Formula, Space group, Case, Method, Remark, Result, measured
CoPt2, I4/mmm, "(110) slab, 7.6 Å thick film", r²SCAN, -, work function Φ 5.20 eV, -
double perovskite Bi2MnNiO6, P21/c, "Sn-for-Bi substitution, 1 out of 8", HSE06, -, substitution energy -0.61 eV, -
YPd2Al, P63/mmc, "Ni-for-Al substitution, 1 out of 8", PBEsol, -, electronic DOS in a window of about ±0.4 eV centered on the Fermi energy 0.548 states/eV per atom, -
Sc4FeRh3, I4/mmm, "(100) slab, 4.5 Å thick film", r²SCAN, -, magnetization M 0.32 μB/atom, -
Zr3Nb3Sn2Pb, P-62m, -, OFR2, -, electronic DOS in a window of about ±0.4 eV centered on the Fermi energy 0.998 states/eV per atom, -
tetragonal zircon BiVO4, -, "Hf-for-vanadium substitution, with 25% hafnium", HSE06, -, calculated largest E_g near the Fermi energy 3.120 eV; calculated occupied-unoccupied gap 0.000 eV, -
SrMgAl4, P6/mmm, "(10-10) slab, 16.1 Å thick film", HSEsol, -, calculated band gap 0.00 eV, -
In3Te4, R-3m, "Ge-for-In substitution (site 1 of 2), 1 out of 12", HSE03, -, electronic DOS in a window of about ±0.4 eV centered on the Fermi energy 0.201 states/eV per atom, -
LiNbO3-type LiTaO3, -, -, vdW-DF2, -, calculated largest E_g near the Fermi energy 3.968 eV; calculated occupied-unoccupied gap 3.968 eV, band gap = 4.7 eV
Ba2NiF6, P-3m1, -, HSE06, -, C44 31.83 GPa; maximum site-projected spin moment 1.790 Bohr magnetons; VRH Poisson's ratio 0.306; polycrystalline longitudinal sound velocity 4.542 km s⁻¹; polycrystalline shear wave velocity 2.400 km s⁻¹; Debye temperature from elastic constants 327.4 K, "Ba2NiF6 (tetragonal, I4/mmm): ordered moment = 1.9 μB (for Ni, 4.2 K)"
Ca2RhPt3, R-3m, "neutral Pt-site vacancy, 24 atoms/cell", PBEsol, -, electronic DOS in a window of about ±0.4 eV centered on the Fermi energy 0.529 states/eV per atom, -
InSbSe, Cm, "sheet, 2 layers", rev-vdW-DF2, -, energy of cleavage 0.30 J/m^2, -
SrCaHgAs2, Cmc21, -, r²SCAN, -, electron effective mass m* 0.10 mₑ, -
Ag2TlInS4, I-4, -, WC, -, arithmetic mean of the Voigt and Reuss shear moduli 13.71 GPa; E_VRH 38.33 GPa; Γ-point frequency of the computational cell's topmost phonon branch 299.7 cm⁻¹; VRH Poisson's ratio 0.398; polycrystalline longitudinal sound velocity 3.809 km s⁻¹; polycrystalline shear wave velocity 1.571 km s⁻¹, -
In5Ga3Se8, P3m1, "Al substituting for In (site 5 of 5), 1 in 15", HSE06+D3(BJ), doubtful: it includes the strain energy of another functional's geometry, substitution energy -0.50 eV, -
Ru4Pt3, I4/mmm, "(110) surface, 5.7 Å film", r²SCAN, -, nearest-neighbor distance averaged over all atoms 2.591 Å; separation of the film's two opposite outermost atomic planes 3.786 Å; shortest interatomic distance 2.520 Å, -